{"formula": "Al₂Ga₃In₂P₇", "sg": "R3m", "xc": "PBEsol", "harmonic mean of the directional hole effective masses [m_0]": 0.281}
{"formula": "Br₇CuRb₂", "sg": "I4/mmm", "xc": "PBEsol", "remark": "doubtful", "harmonic mean of the directional hole effective masses [m_0]": 0.912}
{"formula": "Cd₂GeO₄", "sg": "Pbam", "xc": "optPBE-vdW", "harmonic mean of the directional hole effective masses [m_0]": 2.239}
{"formula": "MgO₂Zn", "sg": "I4̄2d", "case": "(001) biaxial strain, ε = -0.75%", "xc": "PBEsol", "remark": "doubtful", "harmonic mean of the directional hole effective masses [m_0]": 0.882}